First-principles data

We ran transition-state theory on rev-vdW-DF2//r2SCAN+rVV10 (no better than guessing on published processes) on the initial uptake of tricarbonyl(trimethylenemethane)ruthenium after the inhibitor acetic acid (100 Pa; a full layer wherever it stays) on pristine Ru(0001) vs. AlN(0001) (top Al layer capped with 75% NH₂ and 25% NH₃) (precursor at 10 Pa) (remark: this method missed its lab check on sticking probabilities; first steps on ideal surfaces, not a film's selectivity; this approach missed its lab check on selectivity; uptake on AlN may be too low; uptake on Ru(0001) is rough) and found that its log10[uptake rate on Ru(0001) / uptake rate on AlN] at 150 °C is -9.3, its log10[uptake rate on Ru(0001) / uptake rate on AlN] at 250 °C is -7.8 and its log10[uptake rate on Ru(0001) / uptake rate on AlN] at 350 °C is -6.7.